Computed values

Task: estimate the r2SCAN meta-GGA result for GaRu$_{2}$V in P4$_{2}$/mmc, tetragonal.
Answer: formation energy -0.49 eV/atom

Task: estimate the HSE06 hybrid DFT result for a (001) slab of VCa$_{3}$N$_{3}$ in Cmcm, orthorhombic (10.0-Å-thick slab).
Answer: surface formation energy 0.91 J m-2

Task: estimate the r2SCAN meta-GGA result for a film, in (11$\bar{2}$0) orientation, of InAu$_{2}$Y (slab thickness of about 9 Å, surface indexed in the ordered cell).
Answer: electron work function 4.12 eV

Q: What does HISS give for the (001) surface of Sc3Mo4 in I4/mmm (12.6 Å film)?
A: The computed bandgap is 0.00 eV.

Task: estimate the MVS result for a (10$\bar{1}$0) slab of FeMn in P$\bar{3}$m1, trigonal (8.5-Å-thick slab).
Answer: DOS near E$_{F}$ (about ±0.2 eV) 1.189 states/eV per atom, spin polarization ratio near the Fermi energy -17.93 % and largest atomic spin magnetic moment 3.426 Bohr magnetons

Q: What does CAM-B3LYP give for a neutral vacant Ga site (site 2 of 2) in Ga$_{2}$HgSe$_{3}$Te in P1, triclinic (calculated in a cell of 35 atoms)?
A: The computed largest energy gap near the Fermi level is 3.572 eV, the computed E$_{gap}$ (HOMO-LUMO) is 3.572 eV, the total spin moment per cell is 1 Bohr magnetons and the largest atomic spin magnetic moment is 0.337 Bohr magnetons.

Task: estimate the HSE06 hybrid DFT result for a film, in (11$\bar{2}$0) orientation, of Ni$_{2}$Pt$_{7}$ (≈7-Å-thick layer, film plane {211} in the underlying cubic frame).
Answer: net magnetic moment μ 0.52 μB/atom

Task: estimate the HSE06 hybrid DFT result for the (100) surface of GaAlNAs in Pmn21 (6.9 Å film).
Answer: electron affinity 3.49 eV

Task: estimate the PET-OMat-S (machine-learned potential) result for a neutral vacant Mg site in Mg$_{2}$K$_{2}$Si$_{2}$O$_{7}$ in P$\bar{3}$1m, trigonal (relative to the pure elements, supercell of 39 atoms).
Answer: energy of formation 8.68 eV

Task: estimate the HSE06 hybrid DFT result for RuTaO$_{4}$ in I4$_{1}$md, tetragonal.
Answer: largest atomic spin magnetic moment 0.697 Bohr magnetons

Q: What does SCAN give for AgGaS2 in I4/mcm?
A: The median energy of optical transitions is 5.614 eV.

Task: estimate the r2SCAN meta-GGA result for GaIr$_{3}$La$_{2}$ in R$\bar{3}$m, rhombohedral.
Answer: DOS near E$_{F}$ (about ±0.4 eV) 0.513 states/eV per atom

Q: What does r2SCAN meta-GGA give for a (100) slab of CoIr$_{2}$ in C2/m, monoclinic (4.7-Å-thick slab)?
A: The mean NN distance is 2.426 Å, the slab thickness between the outermost nuclei is 3.212 Å and the shortest interatomic distance is 2.388 Å.

Q: What does PET-OMAD-S (machine-learned potential) give for the (001) surface of VW in Imma (13.0 Å film)?
A: The surface formation energy is 3.14 J m-2.

Task: estimate the optB88-vdW result for Ga at the Ge position (site 3 of 4) in ordered Ge$_{0.7}$Si$_{0.3}$ in I$\bar{4}$m2, tetragonal (1 out of 21) (remark: doubtful: it includes the strain energy of another functional's geometry).
Answer: substitution energy 0.22 eV

Q: What does r2SCAN meta-GGA give for a (311) slab of Sn$_{2}$Ir in Fm$\bar{3}$m, cubic (3.8-Å-thick slab)?
A: The electron work function is 4.30 eV.

Q: What does GGA-PBEsol give for the (001) surface of CdTe in Pnma (7.7 Å film) (remark: doubtful: the cells may differ in a second way, such as a distortion that only some of them made, so their differences needn't come from the stated change)?
A: The surface formation energy is 0.12 J m-2.

Task: estimate the GGA-PBEsol result for a (100) slab of Hf$_{2}$Te in C2/m, monoclinic (15.1-Å-thick slab).
Answer: electron work function 4.02 eV

Q: What does DFT-LDA give for ordered In$_{0.25}$Ga$_{0.75}$As in Amm2, orthorhombic (remark: doubtful: it includes the strain energy of another functional's geometry)?
A: The formation energy is -0.20 eV/atom.

Q: What does GGA-PBEsol give for Ba4Zn2AgAl in Pmm2 (remark: doubtful: the cell and its end members may not have kept one structure)?
A: The enthalpy of mixing ΔH$_{mix}$ from the Pmm2 end members Ba$_{4}$Zn$_{3}$Al and Ba$_{4}$Ag$_{3}$Al is 3.852 meV/atom.

Q: What does HSE06 hybrid DFT give for a (110) slab of MoW$_{2}$Nb$_{3}$ in P4mm, tetragonal (6.8-Å-thick slab) (remark: doubtful: it includes the strain energy of another functional's geometry)?
A: The surface formation energy is 3.09 J m-2.

Task: estimate the r2SCAN meta-GGA result for IrBa$_{2}$O$_{6}$ in Fm$\bar{3}$m, cubic.
Answer: cell parameter a 8.171 Å, theoretical density 6.853 g/cc, mean NN distance 2.094 Å and shortest interatomic distance 1.865 Å

Q: What does GGA-PBEsol give for ordered BaPt$_{2}$As$_{0.5}$P$_{0.5}$ in F222, orthorhombic?
A: The DOS near E$_{F}$ (about ±0.4 eV) is 0.399 states/eV per atom and the enthalpy of mixing ΔH$_{mix}$ from the I41/amd end members BaPt$_{2}$P and BaPt$_{2}$As is -8.651 meV/atom.

Q: What does r2SCAN meta-GGA give for Ge at the Al position in aluminium antimonide (1 out of 27)?
A: The cell parameter a is 6.184 Å, the mean distance between the dopant and its 4 nearest neighbours is 2.731 Å and the volume change per atom is 0.298 %.

Q: What does r2SCAN meta-GGA give for a neutral vacant Hg site in ordered Cd$_{0.5}$Hg$_{0.5}$Se$_{0.5}$Te$_{0.5}$ in R3m, rhombohedral (calculated in a cell of 28 atoms)?
A: The computed largest energy gap near the Fermi level is 0.356 eV and the computed E$_{gap}$ (HOMO-LUMO) is 0.000 eV.

Task: estimate the GGA-PBEsol result for P substituting for S (4-fold site) in MgV4S8 in F-43m (1 in 32) (remark: doubtful: the moment doesn't fit the electron count, so bands are partly filled on this k-mesh).
Answer: total spin moment per cell 22.5 Bohr magnetons and largest atomic spin magnetic moment 1.303 Bohr magnetons

Task: estimate the PET-OMat-S (machine-learned potential) result for neutral H in an interstitial position in SnSr$_{2}$Sb$_{2}$ in P4/mbm, tetragonal (relative to the pure elements, supercell of 30 atoms).
Answer: energy of formation 0.17 eV

Q: What does HSE06 hybrid DFT give for neutral C in an interstitial position in Cu$_{6}$Pt in I4/mmm, tetragonal (calculated in a cell of 35 atoms)?
A: The DOS near E$_{F}$ (about ±0.4 eV) is 0.229 states/eV per atom.

Q: What does r2SCAN meta-GGA give for La$_{2}$TeS$_{2}$ in Fddd, orthorhombic?
A: The volume is 34.9 Å³/atom.

Q: What does GAM give for Zn at the Mn position (site 1 of 2) in CoFeMn$_{2}$N$_{4}$ in I$\bar{4}$, tetragonal (1 out of 8)?
A: The DOS near E$_{F}$ (about ±0.4 eV) is 0.713 states/eV per atom.

Task: estimate the rVV10 result for a sheet of TaWS3Se in Pm (1 layer).
Answer: formation energy -0.82 eV/atom

Task: estimate the r²SCAN+SOC result for a (001) slab of BiCa$_{2}$F in P2$_{1}$/c, monoclinic (6.9-Å-thick slab).
Answer: E$_{vac}$ − E$_{VBM}$ 3.27 eV